{"compound": "MgGeSSe", "space_group": "R3m", "method": "PBEsol", "harmonic mean of the directional hole effective masses [m_e]": 0.650, "Hill shear modulus [GPa]": 39.13, "Hill Young's modulus EH [GPa]": 97.94, "single-crystal elastic constant C11 [GPa]": 119.2, "single-crystal elastic constant C12 [GPa]": 39.15}
{"compound": "ordered Mg₀.₅Hg₀.₅Se", "space_group": "R3m", "method": "HSE06@PBE", "computed minimum direct band gap [eV]": 1.078}
{"compound": "HgZnSeTe", "space_group": "R3m", "method": "PET-MAD-S 1.6 (machine-learned potential)", "V/N [Å^3/atom]": 29.0}
{"compound": "Li₂Be₂CSe", "space_group": "P4mm", "method": "r2SCAN+D4", "computed E_gap [eV]": 1.58}